Computed values

RhO(OH) (Pmn21); r2SCAN meta-GGA; magnetization M: 0.00 Bohr magnetons per atom